With r²SCAN shifted to the HSE06 gap, we obtain for HoI<sub>3</sub>O<sub>9</sub> (P2<sub>1</sub>/c, monoclinic) a static refractive index n(0) of 2.00, an optical dielectric constant of 4.00, a n(589 nm) of 2.05, a birefringence Δn at long wavelengths of 0.100, a birefringence value (Δn) at λ = 589 nm of 0.110 and a V<sub>d</sub> of 29. Calculations on C2H6Br3InSe (Pnma) with r²SCAN+rVV10 shifted to the HSE06 gap yield a static refractive index n(0) of 1.85, an optical dielectric constant of 3.42, a n(589 nm) of 1.90, a birefringence Δn at long wavelengths of 0.063, a birefringence value (Δn) at λ = 589 nm of 0.058 and a V<sub>d</sub> of 23. With r²SCAN+rVV10 shifted to the HSE06 gap, we obtain for C20H23N3O7 (P1) a static refractive index n(0) of 1.76, an optical dielectric constant of 3.10, a n(589 nm) of 1.82, a birefringence Δn at long wavelengths of 0.301, a birefringence value (Δn) at λ = 589 nm of 0.316 and a V<sub>d</sub> of 14. With r²SCAN+U+rVV10 shifted to the HSE06 gap, we obtain for MnZrBr6 (P-31c) a static refractive index n(0) of 2.05, an optical dielectric constant of 4.21, a n(589 nm) of 2.15, a birefringence Δn at long wavelengths of 0.034, a birefringence value (Δn) at λ = 589 nm of 0.043 and a V<sub>d</sub> of 14. Calculations on Bi<sub>2</sub>SeS<sub>2</sub> (Immm, orthorhombic) with r²SCAN shifted to the HSE06 gap + spin-orbit coupling yield a static refractive index n(0) of 4.43, an optical dielectric constant of 19.6, a n(589 nm) of 4.89, a birefringence Δn at long wavelengths of 0.531, a birefringence value (Δn) at λ = 589 nm of 1.461 and a lowest photon energy with direct absorption coefficient α<sub>dir</sub> ≥ 1 μm⁻¹ of 0.59 eV. Calculations on AlCs<sub>3</sub>Sb<sub>2</sub> (Ibam, orthorhombic) with r²SCAN+rVV10 shifted to the HSE06 gap yield a static refractive index n(0) of 2.66, an optical dielectric constant of 7.05, a n(589 nm) of 3.05, a birefringence Δn at long wavelengths of 0.216, a birefringence value (Δn) at λ = 589 nm of 0.402 and a lowest photon energy with direct absorption coefficient α<sub>dir</sub> ≥ 1 μm⁻¹ of 1.57 eV. With r²SCAN shifted to the HSE06 gap, we obtain for Hg2VO3(PO4) (Cm) a static refractive index n(0) of 2.04, an optical dielectric constant of 4.16, a n(589 nm) of 2.11, a birefringence Δn at long wavelengths of 0.120, a birefringence value (Δn) at λ = 589 nm of 0.141 and a V<sub>d</sub> of 18. With r²SCAN+U shifted to the HSE06 gap, we obtain for ZrCrBa<sub>2</sub>O<sub>6</sub> (I4/mmm, tetragonal) a static refractive index n(0) of 2.23, an optical dielectric constant of 4.98, a n(589 nm) of 2.36, a lowest photon energy with direct absorption coefficient α<sub>dir</sub> ≥ 1 μm⁻¹ of 2.42 eV, a theoretical onset–gap separation (E<sub>onset</sub> − E<sub>gap</sub>) of 0.63 eV and a lowest photon energy with direct absorption coefficient α<sub>dir</sub> ≥ 10 μm⁻¹ of 3.34 eV. With r²SCAN+U+rVV10 shifted to the HSE06 gap, we obtain for Rb3MnIn3Br8 (R-3m) a static refractive index n(0) of 1.87, an optical dielectric constant of 3.49, a n(589 nm) of 1.94, a birefringence Δn at long wavelengths of 0.044, a birefringence value (Δn) at λ = 589 nm of 0.051 and a V<sub>d</sub> of 16. With r²SCAN+rVV10 shifted to the HSE06 gap, we obtain for InTlNa<sub>2</sub>Cl<sub>6</sub> (R3, rhombohedral) a static refractive index n(0) of 1.78, an optical dielectric constant of 3.17, a n(589 nm) of 1.82, a birefringence Δn at long wavelengths of 0.011, a birefringence value (Δn) at λ = 589 nm of 0.011 and a V<sub>d</sub> of 28. With r²SCAN+rVV10 shifted to the HSE06 gap, we obtain for InZn<sub>2</sub>F<sub>8</sub> (P-1, triclinic) a static refractive index n(0) of 2.65, an optical dielectric constant of 7.02, a n(589 nm) of 1.73, a birefringence Δn at long wavelengths of 1.953, a birefringence value (Δn) at λ = 589 nm of 0.756 and a lowest photon energy with direct absorption coefficient α<sub>dir</sub> ≥ 1 μm⁻¹ of 0.73 eV. With r²SCAN shifted to the HSE06 gap, we obtain for Lu<sub>2</sub>EuF<sub>8</sub> (C2/m, monoclinic) a static refractive index n(0) of 1.58, an optical dielectric constant of 2.50, a n(589 nm) of 1.59, a birefringence Δn at long wavelengths of 0.017, a birefringence value (Δn) at λ = 589 nm of 0.017 and a V<sub>d</sub> of 68. Calculations on CoSrSeO<sub>6</sub> (C2, monoclinic) with r²SCAN+U shifted to the HSE06 gap yield a static refractive index n(0) of 2.13, an optical dielectric constant of 4.53, a n(589 nm) of 2.25, a birefringence Δn at long wavelengths of 0.236, a birefringence value (Δn) at λ = 589 nm of 0.314 and a V<sub>d</sub> of 11. With r²SCAN shifted to the HSE06 gap, we obtain for NbFr<sub>3</sub>F<sub>8</sub> (I-42m, tetragonal) a static refractive index n(0) of 1.60, an optical dielectric constant of 2.55, a n(589 nm) of 1.61, a birefringence Δn at long wavelengths of 0.013, a birefringence value (Δn) at λ = 589 nm of 0.013 and a V<sub>d</sub> of 68. With r²SCAN shifted to the HSE06 gap, we obtain for VK<sub>5</sub>O<sub>4</sub>F<sub>2</sub> (Amm2, orthorhombic) a static refractive index n(0) of 1.60, an optical dielectric constant of 2.56, a n(589 nm) of 1.62, a birefringence Δn at long wavelengths of 0.006, a birefringence value (Δn) at λ = 589 nm of 0.007 and a V<sub>d</sub> of 35. With r²SCAN shifted to the HSE06 gap, we obtain for PuTlGeO<sub>5</sub> (P-1, triclinic) a static refractive index n(0) of 2.27, an optical dielectric constant of 5.13, a n(589 nm) of 2.59, a birefringence Δn at long wavelengths of 0.155, a birefringence value (Δn) at λ = 589 nm of 0.310 and a lowest photon energy with direct absorption coefficient α<sub>dir</sub> ≥ 1 μm⁻¹ of 2.04 eV.